Calculated properties

When Mg3Ag2Ga2 (Immm) is calculated with r2SCAN meta-GGA, the (ρλ)_max (worst transport axis) is 17.4 ×10⁻¹⁶ Ω m².

We ran HSE06 hybrid DFT on K<sub>6</sub>Be<sub>4</sub>O(CO<sub>3</sub>)<sub>6</sub> (R-3) and found that its theoretical band-gap energy is 6.7 eV.

We ran HSE06 hybrid DFT on PbIBr<sub>2</sub> (C2/m) and found that its theoretical band-gap energy is 2.6 eV.

We ran r2SCAN+U on Rb<sub>2</sub>MnSnO<sub>4</sub> (I-4) and found that its abs(m<sub>spin</sub>) on Mn (SOC) is 4.03 Bohr magnetons.

We ran r2SCAN+rVV10 on TlDyIn<sub>2</sub>Cl<sub>6</sub> (R3) and found that its electron mass m* in the basal (ab) plane is 1.7 m_0 and its electron effective mass m<sub>e</sub>* along the c direction is 0.67 m_0.

When CsYZnTe<sub>3</sub> (Cmcm) is calculated with r2SCAN+rVV10, the second-order elastic constant C<sub>44</sub> is 7.5 GPa, the second-order elastic constant C<sub>55</sub> is 18.1 GPa and the second-order elastic constant C<sub>66</sub> is 15.7 GPa.

When Ca8Pt2Cu (Cm) is calculated with r2SCAN meta-GGA, the plasma energy is 2.51 eV, the square root of the mean-square Fermi velocity is 3.17 ×10⁵ m/s, the ρλ is 26.8 ×10⁻¹⁶ Ω m², the smallest principal plasma frequency is 2.40 eV, the largest principal value of ω<sub>p</sub> is 2.64 eV and the product of bulk resistivity and mean free path (ρ<sub>0λ</sub>) along the optimal axis is 24.4 ×10⁻¹⁶ Ω m².

We ran r2SCAN+U on K<sub>3</sub>Ni<sub>2</sub>PaO<sub>6</sub> (C2/m) and found that its electron DOS mass m<sub>de</sub> is 15 m_0, its effective density of states at the conduction band edge at room temperature is 1.5e+21 cm⁻³, its spacing of the two lowest conduction bands in the spin channel of the CBM is 0.10 eV, its spin splitting between the conduction band edges is 0.01 eV, its m<sub>h</sub> is 4.9 m_0 and its hole DOS effective mass is 3.7 m_0.

We ran r2SCAN meta-GGA on Li<sub>8</sub>TiO<sub>6</sub> (P6<sub>3</sub>cm) and found that its theoretical band-gap energy is 4.6 eV.

We ran r2SCAN with spin–orbit coupling on TlMnVCl6 (C2) and found that its magnetic anisotropy constant K is 0.016 MJ/m³, its magnetic anisotropy energy (MAE) is 0.012 meV per magnetic atom and its μ₀M_spin is 0.33 T.

We ran r2SCAN+rVV10 on K<sub>3</sub>CeU<sub>2</sub>S<sub>6</sub> (C2/m) and found that its electron DOS mass m<sub>de</sub> is 0.65 m_0, its effective density of states at the conduction band edge at room temperature is 1.3e+19 cm⁻³, its spacing of the two lowest conduction bands in the spin channel of the CBM is 0.37 eV, its spin splitting between the conduction band edges is 0.40 eV, its m<sub>h</sub> is 2.4 m_0 and its hole DOS effective mass is 5.9 m_0.

We ran r2SCAN meta-GGA on C15 NaPt<sub>2</sub> (Fd-3m) and found that its K<sub>0</sub> is 140 GPa.

When InAl<sub>3</sub>As<sub>4</sub> (P-43m) is calculated with r2SCAN meta-GGA, the K<sub>0</sub> is 71 GPa.

When CsCd<sub>2</sub>MnI<sub>8</sub> (P-1) is calculated with r2SCAN+U+rVV10, the EFG V<sub>zz</sub> (Mn) is 1.52 ×10²¹ V/m², the EFG asymmetry parameter η at the Mn site is 0.92, the abs(C<sub>Q</sub>) for Mn is 12.1 MHz and the highest zero-field quadrupole resonance frequency of the Mn nuclei is 3.25 MHz.

We ran r2SCAN meta-GGA on AgAu (Pmma) and found that its interband contribution to ε<sub>2</sub> at 3 eV is 6.0 and its interband contribution to ε<sub>2</sub> at 5 eV is 4.1.

We ran r2SCAN+rVV10 on Tl<sub>2</sub>(C<sub>2</sub>H<sub>2</sub>O<sub>4</sub>)(C<sub>2</sub>O<sub>4</sub>) (P2<sub>1</sub>/c) and found that its splitting of the top two valence bands is 0.00 eV.

We ran r2SCAN meta-GGA on Ba<sub>3</sub>PaZr<sub>2</sub>O<sub>9</sub> (P-3m1) and found that its average Ba Bader charge is 1.57 e, its average Pa Bader charge is 2.59 e, its average Zr Bader charge is 2.64 e and its average O Bader charge is -1.40 e.

We ran r2SCAN+U on rhombohedral Na2TlPuI6 (R3) and found that its volume per atom is 43 Å³/atom.

When cristobalite-type BPO4 (I-4) is calculated with r2SCAN with spin–orbit coupling, the valence-band spin splitting is 0.00 meV and the conduction-band spin splitting is 0.00 meV.

We ran r2SCAN meta-GGA on GaRhO<sub>3</sub> (R-3) and found that its hole effective mass in the ab plane is 5.0 m_0 and its c-axis hole effective mass is 11 m_0.

When Mg<sub>5</sub>Ag<sub>4</sub>Al (P4/mmm) is calculated with r2SCAN meta-GGA, the Re(ε) at 633 nm is -26 and the Im(ε) at 633 nm is 19.

We ran r2SCAN+rVV10 on C<sub>12</sub>H<sub>9</sub>GdN<sub>2</sub>O<sub>8</sub> (Cc) and found that its spontaneous magnetization is 0.25 T.

When RhPt<sub>4</sub> (R-3m) is calculated with r2SCAN meta-GGA, the volume per atom is 15 Å³/atom.

When TiAu<sub>2</sub>Zn<sub>3</sub> (C2/m) is calculated with r2SCAN meta-GGA, the abs(m<sub>spin</sub>) on Ti (SOC) is 0.75 Bohr magnetons.

We ran r2SCAN meta-GGA on Y<sub>8</sub>RuAu<sub>2</sub> (C2/m) and found that its magnetization M is 0.1 μB per atom.

When C<sub>24</sub>H<sub>30</sub>CdN<sub>4</sub>O<sub>10</sub>S<sub>2</sub> (C2) is calculated with r2SCAN+rVV10, the EFG V<sub>zz</sub> (Cd) is 4.37 ×10²¹ V/m², the EFG asymmetry parameter η at the Cd site is 0.49, the EFG V<sub>zz</sub> (S) is 3.78 ×10²¹ V/m², the EFG asymmetry parameter η at the S site is 0.08, the abs(C<sub>Q</sub>) for S is 6.35 MHz and the highest zero-field quadrupole resonance frequency of the S nuclei is 3.18 MHz.

When Gd<sub>2</sub>CrSbO<sub>7</sub> (Imma) is calculated with r2SCAN+U, the volume per atom is 12 Å³/atom.

We ran r2SCAN meta-GGA on CoPtAl2 (P4/mmm) and found that its DOS(E<sub>F</sub>) (with SOC) is 0.28 per eV per atom and its cohesive energy including spin-orbit coupling is 5.01 eV atom⁻¹.

When Ag<sub>3</sub>Zn<sub>7</sub> (C2/m) is calculated with r2SCAN meta-GGA, the (ρλ)_max (worst transport axis) is 10.1 ×10⁻¹⁶ Ω m².

When Ag<sub>4</sub>IBrCl<sub>2</sub> (I-4) is calculated with r2SCAN+rVV10, the average Ag Bader charge is 0.50 e, the average I Bader charge is -0.32 e, the average Br Bader charge is -0.49 e and the average Cl Bader charge is -0.59 e.

We ran r2SCAN meta-GGA on Nb<sub>4</sub>AuAl (Cmmm) and found that its interband contribution to ε<sub>2</sub> at 0.5 eV is 71, its interband contribution to ε<sub>2</sub> at 0.75 eV is 56, its interband contribution to ε<sub>2</sub> at 1 eV is 41, its interband contribution to ε<sub>2</sub> at 1.25 eV is 32, its interband contribution to ε<sub>2</sub> at 1.5 eV is 32 and its interband contribution to ε<sub>2</sub> at 2 eV is 21.

When LaCoGeSi (P2<sub>1</sub>/m) is calculated with r2SCAN meta-GGA, the E<sub>form</sub> is -0.7 eV atom⁻¹.